Calculated properties

## cubic-derived (Fm-3m) HfO2 (100) film with 6 layers of metal ions and vacuum on both sides, bare, held to its symmetry
PBEsol on r2SCAN+rVV10 geometries results
remark: not checked against measurements; keeps its phase only while its symmetry is held
surface energy per unit area (mean of both faces): 2.5 J m-2
E − E(bulk monoclinic P21/c): 866.8 meV per cation
absolute vacuum-level difference between the two surfaces: 0.00 eV

## a free-standing (112) film of 8 cation layers cut from tetragonal (P42/nmc) ZrO2, indexed on a 3.6 × 3.6 × 5.2 Å cell, at -1.5% biaxial strain, bare
r2SCAN+rVV10 results
remark: not checked against measurements
surface energy per unit area (mean of both faces, relative to the equally strained crystal): 1.9 J m-2
energy with respect to strain-free monoclinic bulk (P21/c): 608.1 meV per cation
energy of the corresponding bulk at the same strain with respect to unstrained monoclinic (P21/c) bulk: 76.4 meV per cation
absolute vacuum-level difference between the two surfaces: 0.00 eV